{"compound": "Cd₃Br₄Cl₂", "space_group": "P1̄", "method": "PET-OMat-S+D3(BJ) (machine-learned potential)", "bulk modulus [GPa]": 19}
{"compound": "WMoO4", "space_group": "Cm", "system": "sheet, 1 layer", "method": "r2SCAN+rVV10", "electron affinity [eV]": 5.64}
{"compound": "HfTiSi₂(010)", "space_group": "Pmc2₁", "system": "5.1 Å thick film", "method": "RPBE", "work function [eV]": 3.75}
{"compound": "Ge₉Si", "space_group": "Cm", "system": "V_Ge (q = 0) (site 6 of 9), 30-atom host supercell", "method": "DFT (LDA)", "calculated gap between filled and empty levels [eV]": 0.000}
{"compound": "NbMoN₂", "space_group": "P3m1", "method": "DFT-PBE", "remark": "without LO-TO splitting", "highest zone-center phonon [cm⁻¹]": 597}
{"compound": "Al₃Sn(100)", "space_group": "I4/mmm", "system": "4.3 Å thick film", "method": "DFT-PBEsol", "work function [eV]": 4.48}
{"compound": "rock-salt SnP", "space_group": "Fm-3m", "system": "Bi substituting for Sn, 1 in 16", "method": "r2SCAN+D3(BJ)-ATM+SOC", "density of states within about 0.4 eV of the Fermi level [states/eV per atom]": 0.317}
{"compound": "B1 CdO", "experimental value": "formation enthalpy -258 kJ/mol, or -1.337 eV/atom (298 K)", "method": "MACE-MPA-0 (machine-learned potential)", "formation energy [eV per atom]": -1.16}
{"compound": "Fe5Pt2Ni3", "space_group": "P4/mmm", "method": "WC", "density of states within about 0.4 eV of the Fermi level [states/eV per atom]": 0.788, "spin polarisation near the Fermi level [%]": -48.49, "largest spin moment on one atom [μB]": 2.782}
{"compound": "GaAlNP", "space_group": "Pmn2₁", "method": "WC", "remark": "doubtful: it includes the strain energy of another functional's geometry", "formation energy [eV per atom]": -0.48}
{"compound": "BaPbS₂(112̄0)", "space_group": "R3̄m", "system": "4.3 Å thick film", "method": "HSE06@PBE", "calculated band gap [eV]": 3.22}
{"compound": "VMoB₄", "space_group": "Pmmm", "method": "DFT (LDA)", "density of states within about 0.4 eV of the Fermi level [states/eV per atom]": 0.446}
{"compound": "PdPt3Ge2Si2", "space_group": "Pm", "method": "PET-OMat-S (machine-learned potential)", "bulk modulus [GPa]": 150}
{"compound": "NiCuAl", "space_group": "P3m1", "method": "DFT-PBE", "volume [Å³ per atom]": 12.6}
{"compound": "TaTi₃Si₄", "space_group": "Pmmm", "method": "DFT-PBEsol", "density of states within about 0.4 eV of the Fermi level [states/eV per atom]": 0.606}
{"compound": "HfTa3O8", "space_group": "I4/mmm", "method": "MACE-MPA-0 (machine-learned potential)", "formation energy [eV per atom]": -2.81}
{"compound": "MgCuP", "space_group": "Pnma", "system": "(100) surface, 9.7 Å film", "method": "DFT-PBEsol", "surface energy [J/m²]": 1.03}
{"compound": "Ni₂Pt₆GeSi₃", "space_group": "Pm", "method": "PET-OMat-S (machine-learned potential)", "shear modulus (Hill average) [GPa]": 31.63, "Young's modulus (Hill average) [GPa]": 89.44, "highest zone-centre vibration of the computed cell [cm⁻¹]": 423.9, "Poisson's ratio (Hill average)": 0.414, "longitudinal speed of sound in a polycrystal [km/s]": 3.966, "transverse speed of sound in a polycrystal [km/s]": 1.520}
{"compound": "Gd₈O₈SeS₃", "space_group": "P3̄m1", "method": "DFT-PBE", "largest spin moment on one atom [μB]": 6.772, "energy of mixing from Gd2O2Se and Gd2O2S in the P-3m1 structure [meV/atom]": 3.572}
{"compound": "alpha-cristobalite GaPO₄", "experimental value": "GaPO4 (trigonal, P3121): formation enthalpy -1413 kJ/mol, or -2.441 eV/atom", "method": "MACE-MPA-0 (machine-learned potential)", "formation energy [eV per atom]": -2.31}
{"compound": "CsKBr₂(112̄0)", "space_group": "R3̄m", "system": "9.9 Å thick film", "method": "DFT-PBEsol", "remark": "doubtful: it includes the strain energy of another functional's geometry", "surface energy [J/m²]": 0.19}
{"compound": "AlB₃N₄", "space_group": "Pm", "system": "Hᵢ (q = 0), 32-atom supercell, referenced to the pure elements", "method": "rev-vdW-DF2", "formation energy [eV]": 2.86}
{"compound": "BiRuO₃", "space_group": "R3c", "system": "Hf_Bi, 1 out of 6", "method": "DFT-PBE", "remark": "doubtful", "substitution energy [eV]": -5.34}
{"compound": "orthorhombic Ni₂Si(001)", "system": "14.0 Å thick film", "method": "DFT-PBEsol", "density of states within about 0.2 eV of the Fermi level [states/eV per atom]": 0.464}
{"compound": "CoCu", "space_group": "P63/mmc", "system": "(10-10) surface, 4.3 Å film", "method": "DFT-PBEsol", "surface energy [J/m²]": 2.06}
{"compound": "CGeSi₁₄", "space_group": "P4̄2m", "system": "As_Si (site 4 of 5), 1 out of 28", "method": "SevenNet-l3i5 (machine-learned potential)", "substitution energy [eV]": 0.34}
{"compound": "Si9C", "space_group": "Imm2", "system": "(100) surface, 3.7 Å film", "method": "DFT (LDA)", "remark": "doubtful: it includes the strain energy of another functional's geometry", "surface energy [J/m²]": 1.22}
{"compound": "MgO(110)", "system": "18.0 Å thick film", "experimental value": "MgO (Fm-3m): mean surface energy 1 J/m² (298 K)", "method": "DFT-PBE", "surface energy [J/m²]": 2.14}
{"compound": "phenacite-type Ge₃N₄", "system": "V_N (q = 0) (site 1 of 2), 28-atom host supercell", "method": "DFT-PBEsol", "mean outward shift of the defect site's first shell of neighbours [Å]": -0.107, "largest shift of a host atom [Å]": 0.108}
{"compound": "CdI2-type HfSe₂", "system": "Sb_Se, 1 out of 18", "method": "r2SCAN+D3(BJ)", "remark": "doubtful", "net spin moment of the cell [μB]": 0.249, "largest spin moment on one atom [μB]": 0.052}
{"compound": "D023 Pd₃Tl", "method": "DFT-PBEsol", "density of states within about 0.4 eV of the Fermi level [states/eV per atom]": 0.447}
{"compound": "Rh₂Co₂NiPtAl₆", "space_group": "Imm2", "method": "DFT (LDA)", "magnetic moment [μB per atom]": 0.07}